{"formula": "α-cristobalite SiO2(101) with 4.9 single silanols per nm²", "case": "C atom (in C8H26N4Zr; bonded to 3 H and N; one of 8 alike) of reacted Zr(NMe2)4 (turned into C8H26N4Zr (with H2 from the slab, on O)), coverage 0.61 per nm²", "xc": "r2SCAN ΔSCF on r2SCAN+rVV10 geometries", "remark": "its lab check passed, but had no case like this; other products may be lower", "core-level C 1s binding energy (from the vacuum level of the adsorbate-free surface, calibrated to one measured line) [eV]": 291.35}